Calculations on BaAgAu4Sn2 (R-3m) with r2SCAN meta-GGA yield an enthalpy of formation of -0.34 eV atom⁻¹.
With r2SCAN meta-GGA, we obtain for DyMn2 (Fd-3m) an enthalpy of formation of -0.10 eV atom⁻¹.
Calculations on In2RhRu (Fm-3m) with r2SCAN meta-GGA yield an enthalpy of formation of -0.29 eV atom⁻¹.
Calculations on Mn8N (I4/mmm) with r2SCAN meta-GGA yield an enthalpy of formation of -0.16 eV atom⁻¹.
Calculations on Ga5Rh (Cmcm) with r2SCAN meta-GGA yield an enthalpy of formation of -0.28 eV atom⁻¹.
Calculations on MnInTiTe3 (P21/m) with r²SCAN+rVV10 yield an enthalpy of formation of -0.56 eV atom⁻¹.
Calculations on RhSc2Sn (P4/mmm) with r2SCAN meta-GGA yield an enthalpy of formation of -0.80 eV atom⁻¹.
Calculations on Ag15AuIn4 (P4/mmm) with r2SCAN meta-GGA yield an enthalpy of formation of -0.04 eV atom⁻¹.